Relaxed structures from a DFT study of SiCl4 adsorbed on Si-terminated TaSi2(10-12) precovered with 17.7 Ta per nm²

They can include metastable forms and reference structures, such as a clean host or a free molecule. Learned potentials proposed many of the starting structures, and made any amorphous part.

A slab (Cl4Si61Ta54), relaxed in rev-vdW-DF2 with the first 45 atoms held:
119
Lattice="14.3049 0 0 -4.6427 10.6756 0 0 0 30" pbc="T T F"
Si 10.787 1.638 6
Si 6.519 2.264 6.038
Si -0.298 5.197 6
Si 9.74 5.822 6.038
Si 2.923 8.755 6
Si -1.344 9.381 6.038
Si 13.721 0.529 6.488
Si 2.636 4.087 6.488
Si 5.857 7.646 6.488
Ta 8.317 0.564 6.88
Si 4.068 1.101 6.86
Ta 11.538 4.123 6.88
Si 7.289 4.66 6.86
Ta 0.454 7.681 6.88
Si 10.509 8.218 6.86
Ta 0.257 3.004 7.31
Ta 3.478 6.563 7.31
Ta 6.698 10.121 7.31
Ta 1.67 0.107 7.74
Ta 4.891 3.665 7.74
Ta 8.112 7.224 7.74
Si 9.069 3.049 7.759
Si -2.015 6.607 7.759
Si 1.205 10.166 7.759
Si 12.182 1.921 8.132
Si 1.098 5.48 8.132
Si 4.319 9.038 8.132
Si 6.761 2.045 8.581
Si 2.493 2.671 8.62
Si 9.981 5.604 8.581
Si 5.714 6.229 8.62
Si -1.103 9.162 8.581
Si 8.935 9.788 8.62
Si 9.695 0.936 9.069
Si -1.389 4.494 9.069
Si 1.831 8.053 9.069
Si 0.042 1.508 9.442
Si 3.263 5.067 9.442
Si 6.483 8.625 9.442
Ta 4.291 0.971 9.461
Ta 7.512 4.53 9.461
Ta 10.733 8.088 9.461
Ta 10.536 3.411 9.891
Ta -0.548 6.97 9.891
Ta 2.672 10.528 9.891
Ta 0.861 4.048 10.333
Ta 4.091 7.624 10.326
Ta 11.95 0.481 10.362
Si 5.024 3.44 10.364
Si 8.251 7.007 10.352
Si -2.832 10.567 10.353
Si 8.142 2.329 10.703
Si 11.381 5.881 10.679
Si 0.292 9.455 10.696
Si 1.721 6.594 11.145
Si 2.734 2.441 11.226
Si 12.811 2.993 11.201
Si 5.951 5.997 11.176
Si 9.193 9.546 11.204
Si 4.915 10.152 11.197
Si 8.912 4.847 11.607
Si -2.163 8.39 11.618
Si 5.651 1.307 11.657
Si 10.267 1.949 12.026
Si -0.811 5.515 12.013
Si 2.431 9.061 12.005
Ta 3.487 4.915 12.102
Ta 6.717 8.467 12.101
Ta 0.316 1.358 12.182
Ta 3.325 0.178 12.449
Ta 6.567 3.786 12.404
Ta 9.807 7.295 12.407
Ta 7.922 0.896 12.818
Ta 11.188 4.408 12.773
Ta 0.12 7.942 12.758
Si 1.042 3.999 12.928
Si 4.189 7.385 12.938
Si 12.034 0.311 12.994
Si 6.827 6.21 13.509
Si -4.142 9.727 13.525
Si 3.276 2.705 13.733
Si 12.797 2.81 13.845
Si 1.969 6.575 13.783
Si 4.976 9.973 13.775
Ta 8.908 4.828 14.232
Ta 5.475 1.404 14.292
Ta -2.122 8.292 14.262
Ta -0.677 5.422 14.541
Ta 10.34 1.871 14.565
Si 7.558 2.794 14.639
Ta 2.558 9.089 14.553
Si -0.092 9.748 14.589
Si 10.924 6.227 14.657
Ta 5.05 4.471 14.794
Ta 8.477 7.826 14.811
Ta 2.236 0.494 15.001
Ta 13.476 0.641 15.078
Ta 5.481 7.804 15.102
Ta 0.645 2.8 15.153
Ta 2.302 4.689 15.301
Ta 6.717 10.021 15.628
Ta 8.215 0.628 15.894
Ta 11.517 4.055 15.914
Ta 0.535 7.578 15.937
Ta 7.111 5.591 16.181
Ta 3.342 6.855 16.174
Ta -3.899 9.027 16.26
Ta 3.701 2.318 16.419
Ta 8.993 3.323 16.724
Ta 1.079 10.599 16.681
Ta -1.969 6.738 16.754
Ta 6.286 2.72 16.883
Ta 9.639 6.067 16.917
Ta -1.379 9.439 17.023
Cl 2.671 2.631 18.834
Cl 0.111 0.474 19.412
Cl -1.37 9.955 19.569
Si 2.004 0.962 19.997
Cl 2.1 1.359 22.007

A slab (Cl4Si61Ta54), relaxed in rev-vdW-DF2 with the first 45 atoms held:
119
Lattice="14.3049 0 0 -4.6427 10.6756 0 0 0 30" pbc="T T F"
Si 10.787 1.638 6
Si 6.519 2.264 6.038
Si -0.298 5.197 6
Si 9.74 5.822 6.038
Si 2.923 8.755 6
Si -1.344 9.381 6.038
Si 13.721 0.529 6.488
Si 2.636 4.087 6.488
Si 5.857 7.646 6.488
Ta 8.317 0.564 6.88
Si 4.068 1.101 6.86
Ta 11.538 4.123 6.88
Si 7.289 4.66 6.86
Ta 0.454 7.681 6.88
Si 10.509 8.218 6.86
Ta 0.257 3.004 7.31
Ta 3.478 6.563 7.31
Ta 6.698 10.121 7.31
Ta 1.67 0.107 7.74
Ta 4.891 3.665 7.74
Ta 8.112 7.224 7.74
Si 9.069 3.049 7.759
Si -2.015 6.607 7.759
Si 1.205 10.166 7.759
Si 12.182 1.921 8.132
Si 1.098 5.48 8.132
Si 4.319 9.038 8.132
Si 6.761 2.045 8.581
Si 2.493 2.671 8.62
Si 9.981 5.604 8.581
Si 5.714 6.229 8.62
Si -1.103 9.162 8.581
Si 8.935 9.788 8.62
Si 9.695 0.936 9.069
Si -1.389 4.494 9.069
Si 1.831 8.053 9.069
Si 0.042 1.508 9.442
Si 3.263 5.067 9.442
Si 6.483 8.625 9.442
Ta 4.291 0.971 9.461
Ta 7.512 4.53 9.461
Ta 10.733 8.088 9.461
Ta 10.536 3.411 9.891
Ta -0.548 6.97 9.891
Ta 2.672 10.528 9.891
Ta 11.947 0.494 10.342
Ta 0.861 4.055 10.345
Si 5.032 3.446 10.371
Si 8.244 6.998 10.351
Ta 4.091 7.613 10.355
Si -2.838 10.568 10.361
Si 8.147 2.321 10.723
Si 11.378 5.883 10.681
Si 0.312 9.449 10.688
Si 2.732 2.443 11.204
Si 12.795 3.005 11.196
Si 5.945 5.982 11.2
Si 1.717 6.607 11.164
Si 9.181 9.56 11.177
Si 4.92 10.151 11.202
Si 5.702 1.299 11.646
Si 8.895 4.836 11.621
Si -2.167 8.411 11.611
Si 10.283 1.934 12.02
Si -0.819 5.533 12.026
Si 2.446 9.043 11.992
Ta 3.479 4.911 12.104
Ta 6.71 8.447 12.085
Ta 0.305 1.369 12.161
Ta 3.383 0.197 12.392
Ta 6.556 3.757 12.443
Ta 9.804 7.302 12.388
Ta 11.164 4.436 12.789
Ta 0.096 7.972 12.77
Ta 7.962 0.842 12.852
Si 12.012 0.245 12.977
Si 1.03 4.004 12.951
Si 4.223 7.374 13.051
Si 9.922 9.726 13.543
Si 3.33 2.692 13.648
Si 6.758 6.192 13.568
Si 12.802 2.845 13.789
Si 1.912 6.59 13.811
Si 5.129 10.008 13.97
Ta -2.23 8.38 14.246
Ta 5.512 1.337 14.304
Ta 8.867 4.842 14.262
Ta 2.551 9.146 14.505
Ta 10.384 1.895 14.571
Ta -0.67 5.443 14.555
Si -0.138 9.759 14.616
Si 7.592 2.738 14.675
Si 10.867 6.279 14.693
Ta 8.434 7.839 14.723
Ta 2.023 0.49 14.76
Ta 5.048 4.337 14.824
Ta 13.26 0.74 15.145
Ta 0.565 2.815 15.198
Ta 5.595 7.847 15.211
Ta 2.323 4.651 15.253
Ta 11.523 4.07 15.878
Ta 0.431 7.597 15.938
Ta 8.258 0.612 16.034
Ta 3.226 6.998 16.106
Ta 3.69 2.105 16.256
Ta 7.067 5.512 16.289
Ta 10.123 9.155 16.312
Ta 6.567 10.15 16.267
Ta 8.993 3.404 16.724
Ta -2.084 6.969 16.799
Ta -1.53 9.73 16.849
Ta 1.173 10.258 16.794
Ta 6.237 2.484 16.902
Ta 9.601 6.199 17.003
Si 7.595 7.951 17.211
Cl 9.69 0.175 18.084
Cl 2.02 8.054 18.093
Cl 7.082 4.121 18.6
Cl 11.184 6.284 19.002

A slab (Cl4Si61Ta54), relaxed in rev-vdW-DF2 with the first 45 atoms held:
119
Lattice="14.3049 0 0 -4.6427 10.6756 0 0 0 30" pbc="T T F"
Si 10.787 1.638 6
Si 6.519 2.264 6.038
Si -0.298 5.197 6
Si 9.74 5.822 6.038
Si 2.923 8.755 6
Si -1.344 9.381 6.038
Si 13.721 0.529 6.488
Si 2.636 4.087 6.488
Si 5.857 7.646 6.488
Ta 8.317 0.564 6.88
Si 4.068 1.101 6.86
Ta 11.538 4.123 6.88
Si 7.289 4.66 6.86
Ta 0.454 7.681 6.88
Si 10.509 8.218 6.86
Ta 0.257 3.004 7.31
Ta 3.478 6.563 7.31
Ta 6.698 10.121 7.31
Ta 1.67 0.107 7.74
Ta 4.891 3.665 7.74
Ta 8.112 7.224 7.74
Si 9.069 3.049 7.759
Si -2.015 6.607 7.759
Si 1.205 10.166 7.759
Si 12.182 1.921 8.132
Si 1.098 5.48 8.132
Si 4.319 9.038 8.132
Si 6.761 2.045 8.581
Si 2.493 2.671 8.62
Si 9.981 5.604 8.581
Si 5.714 6.229 8.62
Si -1.103 9.162 8.581
Si 8.935 9.788 8.62
Si 9.695 0.936 9.069
Si -1.389 4.494 9.069
Si 1.831 8.053 9.069
Si 0.042 1.508 9.442
Si 3.263 5.067 9.442
Si 6.483 8.625 9.442
Ta 4.291 0.971 9.461
Ta 7.512 4.53 9.461
Ta 10.733 8.088 9.461
Ta 10.536 3.411 9.891
Ta -0.548 6.97 9.891
Ta 2.672 10.528 9.891
Ta 11.948 0.48 10.319
Ta 0.873 4.042 10.324
Ta 4.077 7.595 10.302
Si 5.042 3.431 10.354
Si 8.272 7 10.385
Si -2.8 10.543 10.393
Si 8.146 2.339 10.735
Si 11.365 5.91 10.753
Si 0.246 9.439 10.762
Si 4.927 10.145 11.139
Si 2.736 2.414 11.209
Si 12.798 3.037 11.166
Si 5.952 5.988 11.186
Si 1.688 6.58 11.191
Si 9.178 9.528 11.191
Si 5.718 1.263 11.636
Si 8.89 4.853 11.661
Si -2.165 8.41 11.727
Ta 0.26 1.343 12.042
Si 10.313 1.905 12
Si -0.764 5.468 12.016
Ta 6.677 8.462 12.035
Si 2.422 9.055 11.957
Ta 3.51 4.93 12.063
Ta 6.501 3.77 12.47
Ta 3.325 0.228 12.572
Ta 9.742 7.351 12.551
Ta 8.053 0.788 12.814
Ta 11.198 4.319 12.769
Si 12.062 0.238 12.904
Si 1.007 3.773 12.942
Si 4.158 7.492 12.875
Ta 0.165 7.924 12.894
Si 3.803 2.737 13.438
Si -4.251 9.85 13.533
Si 6.68 6.293 13.582
Si -1.229 2.925 13.88
Si 2.143 6.43 14.012
Si 5.341 10.027 13.991
Ta 5.84 1.312 14.233
Ta 8.884 5.053 14.292
Si 11.24 6.211 14.414
Ta 2.557 9.1 14.437
Ta -2.205 8.553 14.465
Ta 10.503 1.969 14.561
Si 7.884 2.742 14.608
Ta -0.517 5.443 14.557
Ta 1.429 1.335 14.679
Ta 7.967 8.476 14.742
Si -0.033 9.856 14.727
Ta 5.08 4.522 14.965
Ta 2.236 4.141 15.12
Ta 13.048 0.728 15.181
Ta 5.137 7.792 15.221
Ta 8.468 0.51 15.94
Ta 3.798 1.696 15.897
Ta 11.508 4.136 15.919
Ta 0.682 7.65 15.957
Ta -0.06 3.179 16.23
Ta 7.055 5.972 16.226
Ta -4.091 9.532 16.182
Ta 9.691 6.622 16.468
Ta 6.416 9.931 16.561
Ta 6.226 2.637 16.692
Ta 8.971 3.7 16.739
Ta 3.293 6.174 16.682
Ta -1.943 6.765 16.699
Ta 1.231 10.414 16.924
Si 3.306 8.761 16.995
Ta -1.352 9.515 17.031
Cl 8.278 1.782 18.248
Cl 6.779 9.684 18.835
Cl 3.454 5.431 18.866
Cl -0.06 10.026 19.096

A slab (Cl4Si61Ta54), relaxed in rev-vdW-DF2 with the first 45 atoms held:
119
Lattice="14.3049 0 0 -4.6427 10.6756 0 0 0 30" pbc="T T F"
Si 10.787 1.638 6
Si 6.519 2.264 6.038
Si -0.298 5.197 6
Si 9.74 5.822 6.038
Si 2.923 8.755 6
Si -1.344 9.381 6.038
Si 13.721 0.529 6.488
Si 2.636 4.087 6.488
Si 5.857 7.646 6.488
Ta 8.317 0.564 6.88
Si 4.068 1.101 6.86
Ta 11.538 4.123 6.88
Si 7.289 4.66 6.86
Ta 0.454 7.681 6.88
Si 10.509 8.218 6.86
Ta 0.257 3.004 7.31
Ta 3.478 6.563 7.31
Ta 6.698 10.121 7.31
Ta 1.67 0.107 7.74
Ta 4.891 3.665 7.74
Ta 8.112 7.224 7.74
Si 9.069 3.049 7.759
Si -2.015 6.607 7.759
Si 1.205 10.166 7.759
Si 12.182 1.921 8.132
Si 1.098 5.48 8.132
Si 4.319 9.038 8.132
Si 6.761 2.045 8.581
Si 2.493 2.671 8.62
Si 9.981 5.604 8.581
Si 5.714 6.229 8.62
Si -1.103 9.162 8.581
Si 8.935 9.788 8.62
Si 9.695 0.936 9.069
Si -1.389 4.494 9.069
Si 1.831 8.053 9.069
Si 0.042 1.508 9.442
Si 3.263 5.067 9.442
Si 6.483 8.625 9.442
Ta 4.291 0.971 9.461
Ta 7.512 4.53 9.461
Ta 10.733 8.088 9.461
Ta 10.536 3.411 9.891
Ta -0.548 6.97 9.891
Ta 2.672 10.528 9.891
Ta 11.948 0.491 10.334
Ta 0.863 4.052 10.345
Si 5.037 3.444 10.375
Si 8.245 6.999 10.354
Ta 4.093 7.608 10.363
Si -2.838 10.562 10.361
Si 8.134 2.325 10.733
Si 11.384 5.884 10.676
Si 0.313 9.454 10.694
Si 2.733 2.434 11.209
Si 12.799 3.01 11.175
Si 5.945 5.978 11.201
Si 1.713 6.607 11.171
Si 9.179 9.549 11.177
Si 4.911 10.144 11.206
Si 8.891 4.829 11.617
Si -2.164 8.413 11.611
Si 5.702 1.292 11.66
Si 10.282 1.932 12.008
Si -0.805 5.524 12.019
Si 2.456 9.039 11.992
Ta 0.296 1.364 12.143
Ta 3.474 4.907 12.086
Ta 6.689 8.443 12.099
Ta 3.372 0.193 12.406
Ta 9.828 7.295 12.384
Ta 6.544 3.759 12.475
Ta 11.169 4.43 12.771
Ta 0.093 7.979 12.774
Si 12.014 0.262 12.932
Ta 7.977 0.833 12.864
Si 1.021 3.959 12.951
Si 4.214 7.319 13.108
Si 9.989 9.741 13.528
Si 3.458 2.699 13.62
Si 6.77 6.202 13.555
Si 12.802 2.799 13.726
Si 1.887 6.575 13.815
Si 5.186 9.996 13.982
Ta 8.898 4.838 14.247
Ta 5.567 1.336 14.341
Ta -2.217 8.373 14.258
Ta -0.665 5.451 14.548
Ta 2.534 9.111 14.498
Ta 10.387 1.902 14.564
Si -0.137 9.778 14.631
Si 7.625 2.745 14.711
Si 10.9 6.255 14.672
Ta 8.44 7.859 14.678
Ta 2.056 0.54 14.805
Ta 5.024 4.46 14.872
Ta 13.263 0.691 15.095
Ta 0.495 2.818 15.241
Ta 2.32 4.589 15.197
Ta 5.597 7.861 15.226
Ta 11.64 4.04 15.829
Ta 8.33 0.527 15.912
Ta 0.421 7.633 15.961
Ta 3.273 6.906 16.062
Ta 7.105 5.514 16.227
Ta 3.797 2.122 16.274
Ta 10.18 9.116 16.302
Ta 6.516 10.456 16.469
Ta 9.074 3.35 16.747
Ta -2.053 6.962 16.75
Ta 1.194 10.247 16.831
Ta 9.496 6.266 16.913
Ta -1.514 9.724 16.889
Ta 6.364 2.477 16.951
Si 7.527 8.033 17.123
Cl 2.009 7.845 18.047
Cl 10.915 4.528 18.241
Cl 7.392 0.684 18.503
Cl 10.976 0.582 18.647

A slab (Cl4Si61Ta54), relaxed in rev-vdW-DF2 with the first 45 atoms held:
119
Lattice="14.3049 0 0 -4.6427 10.6756 0 0 0 30" pbc="T T F"
Si 10.787 1.638 6
Si 6.519 2.264 6.038
Si -0.298 5.197 6
Si 9.74 5.822 6.038
Si 2.923 8.755 6
Si -1.344 9.381 6.038
Si 13.721 0.529 6.488
Si 2.636 4.087 6.488
Si 5.857 7.646 6.488
Ta 8.317 0.564 6.88
Si 4.068 1.101 6.86
Ta 11.538 4.123 6.88
Si 7.289 4.66 6.86
Ta 0.454 7.681 6.88
Si 10.509 8.218 6.86
Ta 0.257 3.004 7.31
Ta 3.478 6.563 7.31
Ta 6.698 10.121 7.31
Ta 1.67 0.107 7.74
Ta 4.891 3.665 7.74
Ta 8.112 7.224 7.74
Si 9.069 3.049 7.759
Si -2.015 6.607 7.759
Si 1.205 10.166 7.759
Si 12.182 1.921 8.132
Si 1.098 5.48 8.132
Si 4.319 9.038 8.132
Si 6.761 2.045 8.581
Si 2.493 2.671 8.62
Si 9.981 5.604 8.581
Si 5.714 6.229 8.62
Si -1.103 9.162 8.581
Si 8.935 9.788 8.62
Si 9.695 0.936 9.069
Si -1.389 4.494 9.069
Si 1.831 8.053 9.069
Si 0.042 1.508 9.442
Si 3.263 5.067 9.442
Si 6.483 8.625 9.442
Ta 4.291 0.971 9.461
Ta 7.512 4.53 9.461
Ta 10.733 8.088 9.461
Ta 10.536 3.411 9.891
Ta -0.548 6.97 9.891
Ta 2.672 10.528 9.891
Ta 0.846 4.058 10.294
Ta 4.092 7.611 10.336
Si -2.839 10.565 10.34
Ta 11.954 0.499 10.37
Si 5.063 3.411 10.373
Si 8.265 7.007 10.398
Si 8.131 2.323 10.739
Si 11.358 5.893 10.687
Si 0.285 9.437 10.732
Si 2.747 2.449 11.149
Si 5.966 5.974 11.148
Si 1.701 6.608 11.115
Si 12.799 3.037 11.206
Si 9.169 9.556 11.226
Si 4.945 10.131 11.236
Si 8.895 4.834 11.614
Si -2.111 8.408 11.601
Si 5.634 1.289 11.743
Ta 3.499 4.925 11.902
Si 10.276 1.953 12.047
Si -0.847 5.558 12.008
Si 2.425 9.062 12
Ta 0.335 1.437 12.147
Ta 6.747 8.436 12.217
Ta 3.293 0.207 12.436
Ta 6.518 3.708 12.541
Ta 9.836 7.354 12.479
Ta 7.934 0.84 12.846
Si 1.065 4.178 12.814
Ta 11.194 4.452 12.803
Ta 0.207 7.897 12.867
Si 12.152 0.363 12.996
Si 4.097 7.384 12.98
Si -4.01 9.906 13.426
Si 6.413 6.032 13.529
Si 3.247 2.749 13.595
Si 12.93 2.955 13.901
Si 4.96 9.879 13.857
Ta 8.852 4.719 14.19
Ta -2.113 8.304 14.175
Si 1.813 6.4 14.431
Ta 5.458 1.56 14.502
Ta 4.022 5.085 14.538
Ta 2.438 9.101 14.538
Ta 10.413 1.888 14.578
Ta -0.735 5.527 14.566
Si -0.144 9.862 14.595
Si 10.754 6.31 14.7
Si 7.762 2.547 14.752
Ta 8.116 7.374 14.764
Ta 2.261 0.658 14.981
Ta 13.684 0.883 15.105
Ta 0.97 3.219 15.091
Ta 5.266 7.657 15.289
Ta 7.052 9.867 15.253
Ta 6.611 4.696 15.839
Ta 10.131 8.879 15.839
Ta 11.531 4.155 15.891
Ta 8.411 0.378 15.979
Ta 0.204 7.713 16.006
Ta 3.672 2.886 16.338
Ta 9.157 3.231 16.776
Ta 9.259 5.94 16.818
Ta -2.276 6.855 16.82
Ta 2.894 7.622 16.798
Ta 1.024 10.293 16.834
Ta 1.738 5.188 16.858
Ta -1.784 9.568 16.922
Ta 6.479 2.219 17.047
Si 4.432 5.481 17.065
Cl 8.574 1.479 18.493
Cl 4.527 1.646 18.532
Cl 2.338 9.141 18.692
Cl 1.001 4.765 19.015

A slab (Si60Ta54), relaxed in rev-vdW-DF2 with the first 45 atoms held:
114
Lattice="14.3049 0 0 -4.6427 10.6756 0 0 0 30" pbc="T T F"
Si 10.787 1.638 6
Si 6.519 2.264 6.038
Si -0.298 5.197 6
Si 9.74 5.822 6.038
Si 2.923 8.755 6
Si -1.344 9.381 6.038
Si 13.721 0.529 6.488
Si 2.636 4.087 6.488
Si 5.857 7.646 6.488
Ta 8.317 0.564 6.88
Si 4.068 1.101 6.86
Ta 11.538 4.123 6.88
Si 7.289 4.66 6.86
Ta 0.454 7.681 6.88
Si 10.509 8.218 6.86
Ta 0.257 3.004 7.31
Ta 3.478 6.563 7.31
Ta 6.698 10.121 7.31
Ta 1.67 0.107 7.74
Ta 4.891 3.665 7.74
Ta 8.112 7.224 7.74
Si 9.069 3.049 7.759
Si -2.015 6.607 7.759
Si 1.205 10.166 7.759
Si 12.182 1.921 8.132
Si 1.098 5.48 8.132
Si 4.319 9.038 8.132
Si 6.761 2.045 8.581
Si 2.493 2.671 8.62
Si 9.981 5.604 8.581
Si 5.714 6.229 8.62
Si -1.103 9.162 8.581
Si 8.935 9.788 8.62
Si 9.695 0.936 9.069
Si -1.389 4.494 9.069
Si 1.831 8.053 9.069
Si 0.042 1.508 9.442
Si 3.263 5.067 9.442
Si 6.483 8.625 9.442
Ta 4.291 0.971 9.461
Ta 7.512 4.53 9.461
Ta 10.733 8.088 9.461
Ta 10.536 3.411 9.891
Ta -0.548 6.97 9.891
Ta 2.672 10.528 9.891
Ta 0.859 4.047 10.334
Ta 4.092 7.623 10.328
Ta 11.949 0.482 10.361
Si 5.026 3.441 10.363
Si 8.251 7.006 10.351
Si -2.835 10.565 10.355
Si 8.143 2.33 10.708
Si 11.378 5.882 10.682
Si 0.298 9.454 10.692
Si 1.721 6.594 11.143
Si 2.73 2.439 11.219
Si 12.807 2.995 11.207
Si 5.95 5.995 11.176
Si 9.192 9.547 11.199
Si 4.913 10.157 11.201
Si 5.66 1.309 11.65
Si 8.91 4.845 11.611
Si -2.165 8.389 11.616
Si 10.27 1.952 12.033
Si -0.813 5.516 12.014
Si 2.433 9.06 12.007
Ta 3.485 4.915 12.098
Ta 6.713 8.466 12.09
Ta 0.313 1.356 12.179
Ta 3.343 0.179 12.432
Ta 6.561 3.784 12.412
Ta 9.798 7.297 12.41
Ta 7.927 0.897 12.829
Ta 11.188 4.416 12.782
Ta 0.12 7.94 12.753
Si 1.035 3.995 12.932
Si 4.188 7.381 12.948
Si 12.026 0.306 12.996
Si 6.833 6.219 13.506
Si -4.182 9.708 13.528
Si 3.275 2.712 13.71
Si 1.966 6.567 13.78
Si 4.997 9.984 13.795
Si 12.794 2.808 13.851
Ta 8.91 4.836 14.237
Ta 5.477 1.409 14.289
Ta -2.113 8.306 14.255
Ta -0.68 5.428 14.544
Ta 10.346 1.871 14.578
Ta 2.571 9.086 14.551
Si -0.082 9.759 14.574
Si 7.55 2.81 14.655
Si 10.911 6.255 14.665
Ta 5.038 4.489 14.798
Ta 8.45 7.852 14.829
Ta 2.197 0.485 14.94
Ta 13.449 0.627 15.09
Ta 5.491 7.814 15.108
Ta 0.64 2.787 15.161
Ta 2.293 4.678 15.305
Ta 6.688 10.036 15.721
Ta 8.208 0.64 15.902
Ta 11.513 4.08 15.914
Ta 0.526 7.595 15.921
Ta 7.107 5.584 16.183
Ta 3.349 6.842 16.151
Ta 3.747 2.251 16.332
Ta -3.905 9.032 16.257
Ta 8.996 3.332 16.729
Ta 1.09 10.586 16.688
Ta -1.976 6.764 16.756
Ta 6.287 2.712 16.915
Ta 9.63 6.083 16.925
Ta -1.383 9.477 16.965
